Calculated properties

At the rev-vdW-DF2 level, Co(CH$_{2}$CHCH$_{2}$)* → Co(CH$_{2}$CHCH)* + H* on Al/Co-terminated CoAl(110) (remark: this method missed its lab check; the program warned about an electronic state) shows an activation barrier relative to the adsorbed reactant of 0.47 eV.
At the r2SCAN+rVV10//rev-vdW-DF2 level, bond scission in SiIN(CH$_{3}$)$_{2}$* giving N(CH$_{3}$)$_{2}$* and SiI* on C49-TiSi$_{2}$(021) terminated by Si atoms (lattice constants a < c < b) (remark: the same calculation in rev-vdW-DF2 missed its lab check) shows an activation barrier relative to the adsorbed reactant of 0.33 eV.
According to rev-vdW-DF2, the reaction NH* → H* + N* on Mo(110) (remark: this method missed its lab check) has an activation barrier relative to the adsorbed reactant of 1.16 eV.
At the RPBE//rev-vdW-DF2 level, cleavage of chlorine from surface-bound Al(C$_{2}$H$_{5}$)$_{2}$Cl, with Al(C$_{2}$H$_{5}$)$_{2}$ and Cl both staying adsorbed, on θ-CuAl$_{2}$(001) terminated by aluminum shows an activation barrier relative to the adsorbed reactant of 0.30 eV and a transition-state energy relative to the gas-phase reactant of -0.20 eV.
According to RPBE//rev-vdW-DF2, dissociation of adsorbed CH$_{3}$OH into CH$_{2}$OH* and H* on Al-terminated Al$_{3}$Ti(110) has an activation barrier relative to the adsorbed reactant of 1.82 eV and a transition-state energy relative to the gas-phase reactant of 1.57 eV.
At the rev-vdW-DF2 level, *Ru(OH) → *RuO + *H over Ru(10$\bar{1}$5) (remark: this method missed its lab check) shows an activation barrier relative to the adsorbed reactant of 1.02 eV.
At the optB88-vdW//rev-vdW-DF2 level, the elementary step *SiI$_{2}$N(C(CH$_{3}$)(NCH$_{3}$))(CH$_{3}$) → *SiIN(C(CH$_{3}$)(NCH$_{3}$))(CH$_{3}$) + *I over CoSi$_{2}$(111) (Si-terminated) (remark: the same calculation in rev-vdW-DF2 missed its lab check) shows an activation barrier relative to the adsorbed reactant of 0.27 eV.
According to r2SCAN+rVV10//rev-vdW-DF2, the reaction Ir(CH2CHCH2)(CO)2* → Ir(CH2CHCH2)(CO)* + CO* on Ir(211) (remark: the same calculation in rev-vdW-DF2 missed its lab check) has an activation barrier relative to the adsorbed reactant of 0.05 eV.
According to RPBE//rev-vdW-DF2, the reaction TaH2Cp2* → TaH2(Cp)* + (Cp)* on Si-terminated TaSi2(10-12) (remark: the barrier may be far too high, as the path may not begin at the reactant's lowest pose) has an activation barrier relative to the adsorbed reactant of 1.28 eV.
At the optB88-vdW//rev-vdW-DF2 level, the elementary step CH$_{2}$OH* → HCHO* + H* on the Ru/Si-terminated (110) surface of RuSi in the CsCl structure type (remark: the same calculation in rev-vdW-DF2 missed its lab check) shows an activation barrier relative to the adsorbed reactant of 0.64 eV.
At the optB88-vdW//rev-vdW-DF2 level, CF* → C* + F* on Cu(111) (remark: the same calculation in rev-vdW-DF2 missed its lab check) shows an activation barrier relative to the adsorbed reactant of 1.70 eV.
At the RPBE//rev-vdW-DF2 level, H loss from Ta(NH$_{2}$)Br* to give Ta(NH)Br* and H* on the N-terminated (10$\bar{1}$1) facet of epsilon-TaN shows an activation barrier relative to the adsorbed reactant of 0.98 eV.
At the optB88-vdW//rev-vdW-DF2 level, the formation of AlH$_{2}$* and N(CH$_{3}$)$_{3}$* from AlH$_{2}$(N(CH$_{3}$)$_{3}$)* on the (0001)-oriented Co surface (remark: the same calculation in rev-vdW-DF2 missed its lab check; only an estimate, as no saddle converged; a reactant or product has no intact minimum; further bonds break past the saddle) shows an activation barrier relative to the adsorbed reactant of 1.48 eV.
At the RPBE//rev-vdW-DF2 level, SiCl$_{3}$F* -> SiCl$_{3}$* + F* on RhSi(011) with the MnP structure, Si-terminated, in the b < a < c setting (remark: further bonds break past the saddle; the reactant is unbound in this method, so this means little) shows an activation barrier relative to the adsorbed reactant of 1.26 eV.
According to RPBE//rev-vdW-DF2, the reaction Mo(NH3)F3* → Mo(NH3)F2* + F* on Mo/N-terminated β-Mo2N(001) has an activation barrier relative to the adsorbed reactant of 0.31 eV.
According to optB88-vdW//rev-vdW-DF2, Al(CH$_{3}$CH(CH$_{2}$)CH$_{3}$)Br* → AlBr* + CH$_{3}$CH(CH$_{2}$)CH$_{3}$* on the Al-terminated Al$_{3}$Ta(110) surface (remark: the same calculation in rev-vdW-DF2 missed its lab check) has an activation barrier relative to the adsorbed reactant of 1.13 eV.
At the rev-vdW-DF2 level, the reaction Al(CH3CH(CH2)CH3)Cl* → Al(CH3CH(CH2)CH3)* + Cl* on Al/Ir-terminated IrAl(110) (remark: this method missed its lab check) shows an activation barrier relative to the adsorbed reactant of 0.23 eV.
According to r2SCAN+rVV10//rev-vdW-DF2, Co(CH$_{2}$CHCH$_{2}$)(CO)$_{3}$* → Co(CH$_{2}$CHCH)(CO)$_{3}$* + H* on Co/Si-terminated CoSi(100) (remark: the same calculation in rev-vdW-DF2 missed its lab check; the energy of spin polarization is rev-vdW-DF2's; the slab's lower magnetic state isn't used) has an activation barrier relative to the adsorbed reactant of 0.59 eV and a transition-state energy relative to the gas-phase reactant of -1.76 eV.
At the optB88-vdW//rev-vdW-DF2 level, the reaction CH2CH* → C2H2* + H* on Si-terminated Mo3Si(110) (remark: the same calculation in rev-vdW-DF2 missed its lab check) shows an activation barrier relative to the adsorbed reactant of 0.80 eV.
At the r2SCAN+rVV10//rev-vdW-DF2 level, the reaction Ni(EtCp)2* → Ni(EtCp)* + (EtCp)* on Al/Ni-terminated NiAl(110) (remark: the same calculation in rev-vdW-DF2 missed its lab check; the saddle is mainly another motion than the bond's breaking) shows an activation barrier relative to the adsorbed reactant of 0.88 eV and a transition-state energy relative to the gas-phase reactant of -0.15 eV.
At the r2SCAN+rVV10//rev-vdW-DF2 level, AlH$_{2}$(N(CH$_{3}$)$_{2}$)(a) → AlH$_{2}$(a) + N(CH$_{3}$)$_{2}$(a) on mixed Al/Sc-terminated Al$_{3}$Sc (111) (remark: the same calculation in rev-vdW-DF2 missed its lab check) shows an activation barrier relative to the adsorbed reactant of 0.72 eV and a transition-state energy relative to the gas-phase reactant of -1.46 eV.
According to optB88-vdW//rev-vdW-DF2, the reaction Rh(C2H4)2(Cp)* → Rh(cyclo[CCHCHCHCH])(C2H4)2* + H* on Rh(211) (remark: the same calculation in rev-vdW-DF2 missed its lab check; the barrier may be far too high, as the path may not begin at the reactant's lowest pose; only an estimate, as no saddle converged) has an activation barrier relative to the adsorbed reactant of 0.55 eV and a transition-state energy relative to the gas-phase reactant of -2.35 eV.
At the r2SCAN+rVV10//rev-vdW-DF2 level, dissociation of adsorbed CH$_{3}$C into CH$_{2}$C* and H* on Al-terminated RuAl(100) (remark: the same calculation in rev-vdW-DF2 missed its lab check) shows an activation barrier relative to the adsorbed reactant of 0.78 eV.
According to r2SCAN+rVV10//rev-vdW-DF2, the reaction CH2NH* → CH2* + NH* on Si-terminated tetragonal MoSi2(112) (remark: the same calculation in rev-vdW-DF2 missed its lab check; the surface itself rearranges) has an activation barrier relative to the adsorbed reactant of 1.50 eV and a transition-state energy relative to the gas-phase reactant of -0.48 eV.
According to r2SCAN+rVV10//rev-vdW-DF2, the reaction CH3NH* → CH3* + NH* on W(110) (remark: the same calculation in rev-vdW-DF2 missed its lab check) has an activation barrier relative to the adsorbed reactant of 1.25 eV.
At the optB88-vdW//rev-vdW-DF2 level, CH$_{3}$C(CH)O* → CH$_{3}$CCH* + O* on Ni/Si-terminated NiSi(111) (remark: the same calculation in rev-vdW-DF2 missed its lab check) shows an activation barrier relative to the adsorbed reactant of 1.04 eV.
According to rev-vdW-DF2, the reaction Hf(N(CH3)2)2(NH3)* → Hf(N(CH3)2)(NH3)* + N(CH3)2* on Hf/N-terminated HfN(100) (remark: this method missed its lab check; the program warned about an electronic state) has an activation barrier relative to the adsorbed reactant of 1.40 eV.
According to r2SCAN+rVV10//rev-vdW-DF2, dissociation of adsorbed CH$_{3}$Br into CH$_{3}$* and Br* on Si-terminated NbSi$_{2}$(10$\bar{1}$2) (remark: the same calculation in rev-vdW-DF2 missed its lab check) has an activation barrier relative to the adsorbed reactant of 0.79 eV and a transition-state energy relative to the gas-phase reactant of 0.24 eV.
According to optB88-vdW//rev-vdW-DF2, dissociation of adsorbed CH$_{3}$C(O)CHC(CH$_{2}$)O into CH$_{3}$C(O)CHCCH$_{2}$* and O* on Si-terminated NiSi$_{2}$(111) (remark: the same calculation in rev-vdW-DF2 missed its lab check; the surface itself rearranges) has an activation barrier relative to the adsorbed reactant of 0.57 eV.
At the RPBE//rev-vdW-DF2 level, SiH$_{3}$Cl* -> SiH$_{3}$* + Cl* on PtSi(011) with Si termination, in the b < a < c setting (remark: the reactant is unbound in this method, so this means little) shows an activation barrier relative to the adsorbed reactant of 0.70 eV.
According to optB88-vdW//rev-vdW-DF2, the reaction CH3CH* → CH3* + CH* on Si-terminated HfSi(210) (axes b < c < a) (remark: the same calculation in rev-vdW-DF2 missed its lab check) has an activation barrier relative to the adsorbed reactant of 1.48 eV.
At the RPBE//rev-vdW-DF2 level, the reaction Ti(CH3CH(CH2)CH3)(N(CH3)2)2Cl* → Ti(CH3C(CH2)CH3)(N(CH3)2)2Cl* + H* on Al-terminated γ-TiAl(110) (remark: further bonds break past the saddle) shows an activation barrier relative to the adsorbed reactant of 1.50 eV.